DFT results

| Formula | Space group | System | Method | Remark | Result |
|---|---|---|---|---|---|
| gas-phase reaction SnH3(NCO) → SnH3 + NCO | - | - | a collision-limit estimate on PBE0-D3(BJ) | not checked against measurements | log10 of the upper-bound first-order rate constant (s⁻¹) in the high-pressure limit at 200 °C -23.8; log10 of the upper-bound first-order rate constant (s⁻¹) in the high-pressure limit at 300 °C -16.6; log10 of the upper-bound first-order rate constant (s⁻¹) in the high-pressure limit at 400 °C -11.6 |
| Ti3O | P-31c | r2SCAN structure | r²SCAN + Boltzmann transport with a constant mean free path | not checked against measurements | orbital magnetoresistance with the field perpendicular to the current (three-axis average, field × mean free path = 100 T nm) 1.8 %; orbital magnetoresistance with the field perpendicular to the current (three-axis average, field × mean free path = 1000 T nm) 46 %; orbital Δρ/ρ (B ∥ I, three-axis average, Bℓ = 100 T nm) 0.76 %; orbital Δρ/ρ (B ∥ I, three-axis average, Bℓ = 1000 T nm) 14 % |
| HfSiO4 in the amorphous state | - | reaction Hf-O + H2O → Hf-OH + H-O of one molecule with one Hf-O bond, at one 2.07 Å bond picked as typical, with the attacked Hf bonded to 6 O, and the leaving O to 3 Hf at angles of 98° and 138° to the bond | transition-state theory on r²SCAN+rVV10 | not checked against measurements; a learned potential made the glass; other bonds change too; the search is unsure in glasses with a metal; includes the molecule's move from another atom, where it may react more easily; the attacked bond doesn't fully break; no tunnelling or back reaction | log₁₀ k (k in s⁻¹, from the reactant complex, 400 °C) 2.8; log₁₀ k (k in s⁻¹, from the reactant complex, 900 °C) 7.0 |
| HF-adsorbed fluorinated β-Ga2O3(010) (2.9 HF nm⁻², rearranged termination with terminal and bridging F) | - | 1.37 nm² cell | r²SCAN+rVV10 | a rebuilt layer, which a real surface needn't reach | q_H from Bader charge analysis, averaged over added H with 1 O in the first coordination shell 0.66 e; mean H-O bond length for added H bonded to 1 O 0.999 Å |
| the gas-phase dissociative ionization e⁻ + MoO2Br → MoOBr⁺ + O + 2 e⁻ | - | - | ωB97M-V//ωB97X-D3(BJ) | not checked against measurements; unsure, as CCSD(T) disagrees | Eth (thermochemical, 0 K) 14.21 eV |
| loss of H⁻ from InH3(NH3) on gas-phase electron attachment to leave neutral InH2(NH3) | - | - | PBE0-D3(BJ)//ωB97X-D3(BJ) | not checked against measurements | Eth (thermochemical, 0 K) 2.46 eV |
| Si3H8* → SiH3SiH2SiH2* + H* on Ni/Si-terminated NiSi(111) | - | - | optB88-vdW//rev-vdW-DF2 | the same calculation in rev-vdW-DF2 missed its lab check | Ea from the adsorbed reactant 0.15 eV; energy of the activated complex relative to the reactant in the gas phase -0.52 eV |
| MoO(C6H6) adsorbed on O-precovered Mo(110) with 10.7 O atoms per nm² | - | 1.12 nm² cell | RPBE//rev-vdW-DF2 | the same calculation in rev-vdW-DF2 missed its lab check on clean surfaces; the layer rearranges into a higher form than its reference, and a lower one may exist; the layer has a lower arrangement that the search missed | formation energy referenced to solid Mo and gas-phase CH4, H2O and H2 6.82 eV |
| HfO2(-111) (monoclinic, hydroxylated, 2.3 terminal OH nm⁻² + 2.3 bridging OH nm⁻²) | - | C atom (bonded to H, 2 C and Ru; one of 5 alike) of intact adsorbed (2,4-dimethylpentadienyl)(ethylcyclopentadienyl)ruthenium, coverage 0.76 per nm² | HSE06 ΔSCF on r²SCAN+rVV10 geometries | not checked against measurements | core-level C 1s binding-energy shift (relative to C bonded to H, 2 C and Ru in gaseous Ru(EtCp)(dmpd), 1.43, 1.43 and 2.19 Å from its heavy neighbours) 0.04 eV |
| bare C54-TiSi2(001) | - | reaction Ru(EtCp)(NC4H4) → C11H12NRu* + H* (by C-H scission; Ru(EtCp)(NC4H4) = (ethylcyclopentadienyl)(pyrrolyl)ruthenium), 1.57 nm² cell, gas at 10 Pa | transition-state theory on optB88-vdW//r²SCAN+rVV10 | r2SCAN+rVV10 missed its lab check on sticking probabilities; its electronic state is in doubt; other bonds change too; the slab has a lower form | log kb (base 10, backward reaction, s⁻¹) at 250 °C 9.5 |
| gas-phase dissociative electron attachment e⁻ + W(CO)5(CNMe) → W(CO)5 + CNMe⁻ (as loosely held pieces) | - | CNMe: methyl isocyanide | r²SCAN-D4//ωB97X-D3(BJ) | not checked against measurements | Eth (thermochemical, 0 K) 2.36 eV |
| CH3C(CH3)NC(CH3)NC(CH2)CH2* → CH3C(CH2)NC(CH3)NC(CH2)CH2* + H* on Cu(111) | - | - | harmonic transition-state theory on rev-vdW-DF2 | this method missed its lab check on barriers | log10 of the forward rate constant in s⁻¹ at 200 °C 6.8; log10 of the forward rate constant in s⁻¹ at 300 °C 7.7; log10 of the forward rate constant in s⁻¹ at 400 °C 8.3; log10 of the reverse rate coefficient in s⁻¹ per surface site at 300 °C, for unit coverages of the reacting species 8.5 |
| 1T-PtSe2 monolayer, free-standing, with adjacent upper-face and lower-face Se vacancies at minimum separation and one Hf atom | - | where it lands | r²SCAN+rVV10 | the spin state depends on the k-mesh | Hirshfeld magnetic moment of Hf 0.08 μB; total magnetization 2 μB |
| single Cu adatom on a free monolayer of MoS2, with one top S in 16 missing | - | unreacted with the surface | PBEsol | the same calculation in r2SCAN+rVV10 missed its lab check | energy required to remove the adatom from the surface to vacuum as a free atom 3.27 eV |
| H_i defect in amorphous In-Ga-Zn oxide, cation ratio In:Ga:Zn = 1:3:6 | - | charge -1, as a hydroxyl whose O is bonded to Zn at 1.93 Å, Zn at 1.97 Å, In at 2.51 Å, with the next O 1.71 Å from H | r2SCAN | a learned potential made the glass; this method's wavenumbers just missed their lab check | harmonic ν(O-H) 3284 cm^-1; r(O–H) 0.987 Å; net atomic charge of H from Bader analysis 0.61 e |
| an isolated pair of neutral Tc and Ir atoms | - | lowest electronic state found, head-on collision, by centre-of-mass energy | scalar-relativistic ωB97M-V | not checked against measurements; lacks spin-orbit coupling, which matters here | closest-approach distance at 1 eV 1.749 Å; closest-approach distance at 3 eV 1.683 Å; closest-approach distance at 10 eV 1.555 Å; closest-approach distance at 30 eV 1.388 Å; closest-approach distance at 100 eV 1.169 Å |